First-principles data

When a surface Co atom (bonded to 7 Si, and to P of the adsorbate; 0.4 Å below the adsorbate-free surface's top heavy atom) beside intact adsorbed PH3 on clean CoSi₂(111) surface with Si–Co–Si trilayer termination (surface coverage 0.91 nm⁻²) is calculated with PBEsol ΔSCF on r2SCAN+rVV10 geometries (remark: its lab check passed, but had no case like this), the core-level Co 2p3/2 binding-energy shift (relative to the substrate's own line) is 0.05 eV.